DFT results

YSc₃Si₆Ge₆ in Cm by r²SCAN => average distance between Y and its 10 nearest neighbours 2.950 Å, average distance between Sc and its 10 nearest neighbours 2.886 Å